Calculated properties

compound & system & theory & remark & saddle-point energy relative to the isolated reactants [eV] & activation energy from the adsorbed state [eV] & ΔETS, inhibited minus uninhibited surface, each at its best site [eV] & energy of the adsorbed products relative to the separated reactants [eV] & ΔE, separated reactants → separated products [eV] \\
\hline
amorphous HfO2 with 6.7 OH per nm² & reaction O-H* + HfCl4 → O-HfCl3* + HCl at a full inhibitor layer of trichloro(propyl)silane (bound by Si(nPr)Cl3 + H* → SiC3H7Cl2* + HCl; 2.5 per nm²), less one molecule per cell,, 1.19 nm² cell & optB88-vdW//r2SCAN+rVV10 & not checked against measurements; one patch of a glass that a learned potential made & -0.92 & 0.88 & 0.57 & -1.24 & -0.91 \\